Computed values

When CoPt3Ni2Al5Cd (space group C2/m) (close pair) is calculated with r²SCAN+rVV10 (remark: not the ground state; doubtful: it includes the strain energy of another functional's geometry), the pair interaction energy (negative = attractive) is -0.207 eV.